{"compound": "zincblende cadmium sulphide", "space_group": "F-43m", "method": "r2SCAN+rVV10", "remark": "or more", "smallest splitting between the lowest and next conduction bands near the conduction band minimum [eV]": 5.00, "splitting between the lowest and next conduction bands at the conduction band minimum [eV]": 5.00}